Simulation summary

gas-phase dissociation AlMe3(C2H4) → AlMe2(C2H4) + CH3; PBE0-D3(BJ)//ωB97X-D3(BJ) (remark: not checked against measurements); 0 K bond dissociation energy 2.47 eV
isolated N⁰–Pt⁰ atom pair, lowest electronic state found, unrestricted calculation; scalar-relativistic r2SCAN; expectation value of S² at a separation of 0.2 Å 0.76; expectation value of S² at a separation of 0.25 Å 0.76; expectation value of S² at a separation of 0.3 Å 0.76; expectation value of S² at a separation of 0.35 Å 0.76; expectation value of S² at a separation of 0.4 Å 3.76; expectation value of S² at a separation of 0.45 Å 3.76
gas-phase fragmentation of the GaCl2I⁻ anion to GaClI⁻ and atomic chlorine; ωB97M-V//ωB97X-D3(BJ) (remark: not checked against measurements); energy of dissociation at 0 K 2.87 eV
one Ca atom on defect-free freestanding single-layer 1T-HfS2; RPBE on r2SCAN+rVV10 geometries (remark: the same calculation in r2SCAN+rVV10 missed its lab check; may not be converged); transition-state energy relative to the isolated atom, for passage through the sheet 1.91 eV
SiHFCl → SiFCl + H (gas phase); ωB97M-V//ωB97X-D3(BJ) (remark: not checked against measurements); 0 K bond dissociation energy 1.71 eV
α-cristobalite SiO2(101) slab bearing 4.9 single silanols (≡Si-OH) per square nanometer of surface, band of the antisymmetric C-H stretch of CH3 bonded to O (4 modes per cell) at the reacting site after the step O-H* + Si(nPr)(OMe)3 → O-Si(nPr)(OMe)2* + MeOH, 1.6 nm² per periodic cell; rev-vdW-DF2 (remark: the product may have lower forms); avg. bond length (stretching bonds) 1.100 angstrom
the aqueous oxidation of the Si-Si bond of Si(OH)-Si under the dimer of a nine-atom cage cut from Si(100) and capped with H (a cluster model of silicon) by HO2⁻, 3 further explicit waters, etchant at 1 mol/L, multistep oxidation; ωB97M-V/SMD//B3LYP-D4 (remark: this method missed its lab check; the change with temperature is unreliable); Gibbs free energy of activation ΔG‡ at 80 °C for the greatest climb from the reactants or any previously reached minimum 32.0 kJ mol⁻¹; log10 of the reaction rate per bond in 1/s from the Eyring equation at 80 °C with 1 M etchant 8.1
wurtzite GaN (P63mc), Ru on Ga's site; DD-RSH-CAM (remark: less sure for a partly filled d or f shell; a lower state may be missing); trap level Et − Ev (2+/1+) 0.75 eV; trap depth Ec − Et (2+/1+) 2.88 eV
O-site N dopant in low-density a-InGaZnO4 (5.53 g/cc), site: O, original bonds: O–Ga 1.81 Å, O–Ga 1.90 Å, O–In 2.14 Å; HISS (remark: a learned potential made the glass; not checked against measurements, and a related check on crystals missed; one site in one model); trap depth Ec − Et (1+/1−) 1.37 eV; trap level Et − Ev (1+/1−) 2.04 eV
Ru(0001), with a full layer of H in fcc hollows, reaction BuSH → SBu* + H* (by S-H scission; BuSH = butanethiol), 1.01 nm² cell, gas at 10 Pa; transition-state theory on rev-vdW-DF2//r2SCAN+rVV10 (remark: this method missed its lab check on sticking probabilities); Ea(from adsorbed state, 250 °C) in the Arrhenius rate law 0.82 eV; log10 of the forward rate constant from the adsorbed state (s⁻¹) at 250 °C 4.1; common logarithm of the rate coefficient for the reverse process (per second) at 250 °C 12.1; log10 of the reaction probability at 250 °C -8.4
β-Si3N4(0001) with 6.0 NH2 and 6.0 NH per nm², surface N atom (bonded to H and Si, and to Mo of the adsorbate; donating an H bond to N; level with the adsorbate-free surface's top heavy atom) beside the adsorbed product of the step N-H* + Mo(NtBu)2(NMe2)2 → N-Mo(NtBu)2(NMe2)* + HNMe2, coverage 0.67 per nm²; HSE06 ΔSCF on r2SCAN+rVV10 geometries (remark: its lab check passed, but had no case like this; the product may have lower forms); N 1s BE (vs. E_vac of the adsorbate-free surface, one-point calibration to experiment) 400.88 eV; N 1s chemical shift referenced to the substrate's own N 1s line 0.45 eV
gas-phase reaction Zr(NHiPr)(NMe2)3 → ZrH(NMe2)3 + HN=CMe2; transition-state theory on CCSD(T)//PBE0-D3(BJ) (remark: not checked against measurements; the saddle lies below the separated products); log10 of the high-pressure-limit unimolecular rate constant k∞ in s⁻¹ at 200 °C -3.5; log10 of the high-pressure-limit unimolecular rate constant k∞ in s⁻¹ at 300 °C -0.6; log10 of the high-pressure-limit unimolecular rate constant k∞ in s⁻¹ at 400 °C 1.5
pristine Cu(111), reaction RuO4 → RuO3* + O*, in-plane cell area 0.88 nm²; RPBE//r2SCAN+rVV10 (remark: not checked against measurements); ΔEr for forming the adsorbed products from the non-interacting reactants, with the surface annealed -0.63 eV
aqueous [GaBr(H2O)5]²⁺, octahedral, singlet; ωB97M-V/SMD//B3LYP-D4 with no outer waters; IAO charge on Ga 1.19 e; Knizia IAO charge on the ligated Br atom -0.39 e; mean IAO partial charge on the H₂O ligands 0.24 e; max q_IAO(H) 0.455 e
hydroxylated monoclinic HfO2(-111), with 2.3 terminal OH, 2.3 bridging OH and 2.3 H2O per nm², band of the torsion of OH2 bonded to Hf (3 modes per cell), 1.3 nm² cell; r2SCAN+rVV10 (remark: not checked against measurements); per-cell infrared absorption intensity for light polarized normal to the surface 24 km/mol
reaction of adsorbed AlF with adsorbed H to give adsorbed Al and adsorbed HF on the Al/Rh-terminated (110) surface of RhAl; rev-vdW-DF2 (remark: this method missed its lab check; no saddle was found on the path; the top lies below the separated reactants or products); barrier along the proposed path, relative to the separately adsorbed reactants 2.46 eV
monoclinic O2Zr, interstitial N (N(i)), charge -2, spin 1/2, about C1 symmetry, nucleus: O with 4 Zr at 2.14 to 2.28 Å, 2.89 Å from the atom with the most spin; DD-PBE0 on HSE06 geometries (remark: this charge is never the stable one); ¹⁷O A_iso -4.19 MHz; electron–nuclear dipolar coupling constant T for ¹⁷O (A∥ = A_iso + 2T) -1.63 MHz; ¹⁷O CQ -0.71 MHz; net unpaired spin inside the atomic Voronoi polyhedron 0.008 electrons
the gas-phase dissociative ionization e⁻ + BCl2(NHMe) → BCl2⁺ + NHMe + 2 e⁻; r2SCAN-D4//ωB97X-D3(BJ) (remark: not checked against measurements); thermochemical threshold Eth(0 K) 12.71 eV
gas-phase dissociation SeH(vinyl) → Se(vinyl) + H; ωB97M-V//ωB97X-D3(BJ) (remark: not checked against measurements); 0 K bond dissociation energy 3.05 eV
the reaction NiCl* + H* → Ni* + HCl* on Ni(111); RPBE//rev-vdW-DF2 (remark: this method puts whole depositions too far uphill); reaction energy with each species adsorbed separately 1.53 eV
diamond-cubic Ge (Fd-3m), Ti on a lattice site (Ti(Ge)), overall spin moment 1 μB when the defect charge is -1, 2 μB when it is -2, metastable arrangement when it is -1; DD-r2SCAN (remark: it has rearranged away from the named sites; a lower state was found; one charge would lose its carrier to a band; this level is far from its measurements; from an extrapolated curve; such barriers missed their lab check, and real ones can be far lower); classical electron capture barrier at charge -1 from the configuration coordinate diagram 0.12 eV
model 2 of the SiO2/Si3N4 interface, O atom (bonded to 2 Si at 1.62 to 1.64 Å with an angle of 146°; 5.1 Å into the amorphous SiO2 from the interface) in a stack; PBEsol ΔSCF on HSE06 geometries (remark: atoms' shifts narrowly missed their lab check; one small model of the interface); O 1s CLS vs. mean BE inside a-SiO2 0.15 eV; initial-state O 1s CLS (vs. a-SiO2 interior average) 0.17 eV; final-state contribution to the O 1s core-level shift relative to the mean line inside the amorphous SiO2 -0.02 eV
(010) surface of fluorinated β-Ga2O3, 11.6 F atoms/nm², reaction Ga* + 3 F* + 2 SiCl4(g) → Ga vacancy + GaFCl2(g) + 2 SiFCl3(g) at a top Ga atom (originally bonded to 3 F and 2 O), 1.37 nm² slab cell; RPBE//r2SCAN+rVV10 (remark: r2SCAN+rVV10 missed its lab check on which materials etch; the surface is metastable, as it has a lower form); overall reaction energy per atom removed 0.53 eV
bare W(110) versus amorphous Si3N4 with surface densities of 4.3 nm⁻² NH2 and 4.3 nm⁻² NH, initial uptake of Mo(CO)6 after the inhibitor hexafluoroacetylacetone (enol) (100 Pa; a full layer wherever it stays), precursor partial pressure 10 Pa; transition-state theory on r2SCAN+rVV10 (no better than guessing on published processes) (remark: this method missed its lab check on sticking probabilities; first steps on ideal surfaces, not a film's selectivity; one patch of a glass that a learned potential made; the limits are for a further step that takes 1 s or no time; the slab has a lower form; this approach missed its lab check on selectivity; uptake on W(110) is rough); lower limit of log10 of the uptake-rate ratio W(110)/Si3N4 at 250 °C 9.9; lower limit of log10 of the uptake-rate ratio W(110)/Si3N4 at 350 °C 7.7; log10(uptake rate on W(110) / uptake rate on Si3N4) at 250 °C, upper limit 12.4; log10(uptake rate on W(110) / uptake rate on Si3N4) at 350 °C, upper limit 10.1
the reaction HN(CH3)2* → CH3NHCH2* + H* on Al/Co-terminated CoAl(110); RPBE//rev-vdW-DF2; forward activation barrier from the adsorbed reactant 0.82 eV; ETS relative to the gas-phase reactant 0.55 eV
gas-phase dissociative ionization e⁻ + Et2S2 → CH3CHSSCH2CH3 + H⁺ + 2 e⁻, parent molecule: diethyl disulfide; ωB97M-V//ωB97X-D3(BJ) (remark: not checked against measurements); thermochemical threshold Eth(0 K) 17.43 eV
phosphorus substituted for aluminum at the (101)[010] symmetrical tilt grain boundary in theta-CuAl2, one segregated atom for every 0.92 nm² of boundary; r2SCAN (remark: not checked against measurements; a lower structure of the clean boundary exists); change in ideal work of separation per segregant atom, Rice-Wang thermodynamic model, segregant remaining at its as-fractured site (negative if embrittling) -0.28 eV; areal change in separation energy caused by the solute, with no solute rearrangement to other sites on the fracture surface -0.05 J m⁻²; ΔE_seg,surf vs substitutional site in bulk CuAl2, as-cleaved solute position, negative if bound -0.53 eV
the reaction Ti(CH3)Cl3* → Ti(CH3)Cl2* + Cl* on Si-terminated C49-TiSi2(021) (axes a < c < b); RPBE//rev-vdW-DF2 (remark: DFT didn't follow the whole path; the reactant is unbound in this method, so this means little); forward activation barrier from the adsorbed reactant 0.36 eV
polar o-phase (Pca21) Hf0.5Zr0.5O2 (001) film with 6 layers of metal ions and vacuum on both sides, polar axis c, Hf and Zr in alternate planes, at +3% biaxial strain, with 1 × (OH⁻ added on the positive face and H⁺ added on the negative face) per 28 Å² cell; one-shot HSE06 on r2SCAN+rVV10 orbitals and geometries (remark: not checked against measurements); parent-crystal energy at the film's strain, referenced to the bulk monoclinic P21/c phase at zero strain 145.8 meV per cation
fcc Cu(111) / Pmmn Cu3Al(100) junction, stack given from the bottom up, 4/1 in-plane cell matching, maximum strain 1.1%, parallel close-packed rows; r2SCAN (remark: an idealized interface); d_int between the lower Cu and the upper Cu3Al 2.08 angstrom; minimum Cu–Al distance across the lower Cu/upper Cu3Al interface 2.56 angstrom; shortest Cu-Cu distance (between the lower Cu and the upper Cu3Al) 2.54 Å
uncharged aqueous species [Ti(C3H6NO2)(OH)3(H2O)], distorted octahedral, singlet, ligand bound by 1 amine N and 1 carboxyl O; ligand, in any protonation state: L-alaninate; B3LYP-D4/C-PCM with no outer waters; O–H bond length for the most positively charged H 0.971 angstrom; zero-point energy 421.6 kJ mol⁻¹; coordination number of Ti 6
Pt-doped Σ5 (310)[001] symmetric tilt grain boundary of bcc Mo, solute at the Mo site with the most free volume, 1 atom per 0.78 nm²; r2SCAN (remark: this method missed its lab check); impurity segregation energy with respect to the substitutional position in bulk Mo (negative = attractive) -0.91 eV